compound  system  functional  remark  result
reaction Ni(tmeda)Cl2* + H* → Ni(tmeda)Cl* + HCl* on Ni/Si-terminated NiSi(010) (axes b < a < c)  tmeda: tetramethylethylenediamine  rev-vdW-DF2  this method puts whole depositions too far uphill  reaction energy (each species adsorbed separately) 0.85 eV
Nb(110) with a terrace F coverage of 0.8 nm⁻²  etch step *NbF3 + *F → NbF4(g) (the Nb is an adatom, and takes F from the terrace), 1.23 nm² surface cell  RPBE//r2SCAN+rVV10  not checked against measurements  reaction energy (to the adsorbed products, before desorption) -0.17 eV
AlH(CH₃)I* dissociating to Al(CH₃)I* + H* on Al/Cu-terminated θ-CuAl₂(101)  -  RPBE//rev-vdW-DF2  this method puts whole depositions too far uphill  reaction energy (each species adsorbed separately) -0.15 eV
the reaction CO* → C* + O* on Ru(0001) precovered with 11.8 F per nm²  1.02 nm² cell  RPBE//rev-vdW-DF2  not checked against measurements  reaction energy (each species adsorbed separately) 2.40 eV
Al(CH₃)₃F(ads) → Al(CH₃)₂F(ads) + CH₃(ads) on mixed-terminated (Al/Ru) RuAl(110)  -  RPBE//rev-vdW-DF2  this method puts whole depositions too far uphill; a bond is so stretched that an adsorbate may be little more than its pieces  reaction energy (each species adsorbed separately) -0.99 eV
hydroxylated α-cristobalite SiO₂(101) with 4.9 single silanols per nm²  reaction O-Si(OEt)3* → O-SiH(OEt)2* + MeCH=O (β-hydride elimination; following O-H* + Si(OEt)4 → O-Si(OEt)3* + EtOH; the grafted Si is bonded to one O of the surface), 1.63 nm² surface cell  r2SCAN+rVV10  not checked against measurements  reaction energy (to the separated products) 2.34 eV; reaction energy (to the adsorbed products, before desorption) 1.92 eV; desorption energy of the gaseous product 0.42 eV
the reaction BCl3* → BCl2* + Cl* on Rh(100)  -  r2SCAN+rVV10//rev-vdW-DF2  not checked against measurements  reaction energy (each species adsorbed separately) -1.15 eV
CH₃CH(CH₃)NCHCH₃* → CH₃CH(CH₃)NCCH₃* + H* on the Al-terminated NiAl(100) surface  -  rev-vdW-DF2  not checked against measurements  reaction energy (each species adsorbed separately) -0.13 eV
surface dissociation step CH₃CH(CH₂)O* + * → CH₃CHCH₂* + O* on Si/Ti-terminated Ti₅Si₃(0001)  -  optB88-vdW//rev-vdW-DF2  not checked against measurements; the program warned about an electronic state; an adsorbed atom has sunk below the surface  reaction energy (each species adsorbed separately) -2.59 eV
β-PbF2(111)  ligand transfer F* + AlCl(CH3)2 → Cl* + AlF(CH3)2, which hands Cl to a top Pb atom (originally bonded to 7 F), 1.35 nm² cell  HSE06-D3(BJ)//r2SCAN+rVV10  not checked against measurements; may include a rearrangement of the surface  reaction energy (from the most strongly bound state found to the separated products) 2.24 eV
hydrogenated a-SiC containing 42 atom % H (Si₄₀C₄₄H₆₀ supercell)  reaction Si-C + CH3OH → Si-OCH3 + H-C of one molecule with one Si-C bond, one representative site: d(Si–C) = 1.89 Å, attacked Si neighbors 4 C, leaving C neighbors 2 H + 2 Si, ∠Si–C–X = 105°, 107°, 115° from this bond  rev-vdW-DF2 on r2SCAN+rVV10 geometries  the same calculation in r2SCAN+rVV10 missed its lab check on reaction energies; the glass is a bond-switching model; other bonds change too  reaction energy (from the free gas and the empty glass, negative if favourable) 1.35 eV
MoBr₄* + SiH₃* → MoBr₃* + SiH₃Br* over the Mo/Si-terminated (110) surface of the tetragonal polymorph of MoSi₂  -  RPBE//rev-vdW-DF2  this method puts whole depositions too far uphill  reaction energy (each species adsorbed separately) 0.36 eV
fluorinated (1̄11) surface of monoclinic ZrO₂ with 18.0 F atoms per nm²  ligand transfer F* + SnCl4 → Cl* + SnFCl3, which hands Cl to a top Zr atom (originally bonded to 5 F and 3 O), 1.33 nm² surface cell  rev-vdW-DF2//r2SCAN+rVV10  not checked against measurements; the ligand ends on another atom; the starting site has a lower form; the surface is metastable, as it has a lower form  reaction energy (from the separated reactants to the separated products) 0.65 eV; desorption energy of the gaseous product 0.31 eV
reaction RuF* → Ru* + F* on Ru/Si-terminated CsCl-type RuSi(110) precovered with 4.1 F per nm²  surface cell area 0.97 nm²  optB88-vdW//rev-vdW-DF2  this method puts whole depositions too far uphill; the surface itself rearranges  reaction energy (each species adsorbed separately) 0.09 eV
Si(110) with all other surface sites terminated by H  reaction BH2* + H* → BH* + H2(g) (elimination from an adsorbed fragment; the group's H leaves with the other site's H) at two bonded surface atoms (Ge-BH2 and Ge-H), 1.25 nm² supercell  RPBE//r2SCAN+rVV10  not checked against measurements  reaction energy (to the separated products) 1.17 eV
hydroxylated hexagonal La2O3(0001), with 10.0 OH per nm²  etch step HCl(g) → Cl (on 2 La) + H (on 1 OH) (HCl splitting its H-Cl bond, starting over La and O), 1.20 nm² surface cell  RPBE//r2SCAN+rVV10  not checked against measurements; the surface has many forms, and lower ones may exist; the surface is metastable, as it has a lower form  reaction energy (from the separated reactants to the product) -0.87 eV